Computed values

Task: estimate the DFT-r2SCAN result for rhombohedral Y4Pt2Ag [R-3m].
Answer: average interband dielectric loss factor ε″ over the 800–2500 nm band 34

Q: What does DFT-r2SCAN give for tetragonal ScZrZn [I4mm]?
A: The average interband dielectric loss factor ε″ over the 800–2500 nm band is 39.

Q: What does DFT-r2SCAN give for Hf4Ir3Pd [Pm]?
A: The average interband dielectric loss factor ε″ over the 800–2500 nm band is 34.

Task: estimate the DFT-r2SCAN result for tetragonal La2CuAu3Ge4 [P-4m2].
Answer: average interband dielectric loss factor ε″ over the 800–2500 nm band 28

Q: What does DFT-r2SCAN give for trigonal RhCu3Al6 [P3m1]?
A: The average interband dielectric loss factor ε″ over the 800–2500 nm band is 22.

Q: What does DFT-r2SCAN give for TiAsTe [Immm]?
A: The average interband dielectric loss factor ε″ over the 800–2500 nm band is 30.

Task: estimate the DFT-r2SCAN result for tetragonal Co2Pd2AsP [P4mm].
Answer: average interband dielectric loss factor ε″ over the 800–2500 nm band 34

Q: What does DFT-r2SCAN give for tetragonal ScCuAs2 [I4/mmm]?
A: The average interband dielectric loss factor ε″ over the 800–2500 nm band is 19.

Task: estimate the DFT-r2SCAN result for Sr3Zn4Si4 [Immm].
Answer: average interband dielectric loss factor ε″ over the 800–2500 nm band 13

Task: estimate the DFT-r2SCAN result for monoclinic Cu6AuZn2 [C2/m].
Answer: average interband dielectric loss factor ε″ over the 800–2500 nm band 12

Q: What does DFT-r2SCAN give for Zr4AlGe [I422]?
A: The average interband dielectric loss factor ε″ over the 800–2500 nm band is 34.

Q: What does DFT-r2SCAN give for monoclinic Ba2ZnGa2 [C2/m]?
A: The average interband dielectric loss factor ε″ over the 800–2500 nm band is 27.